{"compound": "an extra Ti atom in amorphous HfSiO4", "system": "charge +2, mean over cells' lowest sites", "method": "r2SCAN", "remark": "this method missed its lab check; a learned potential made the glass", "nearest-neighbour distance from Ti [Å]": 2.06}
{"compound": "silicon carbide", "space_group": "F-43m", "system": "Si-site Ti at the Si core of the 90° Lomer dislocation, Burgers vector 1/2⟨110⟩, line along ⟨110⟩, glide plane (001), core structure: 5/7 ring, one defect per 12.3 Å of line", "method": "r2SCAN", "remark": "the crystal between the cell's cores is strongly sheared", "shortest bond length of Ti at the dislocation core in the 0 charge state [Å]": 2.02, "Löwdin atomic charge of Ti at the dislocation core (defect charge state 0) [e]": 1.19, "lowest-energy site to core center distance (q = 0) [Å]": 1.9, "excess Voronoi volume, in the undecorated dislocation core, of the lowest-energy site for defect charge 0 [%]": 14.5}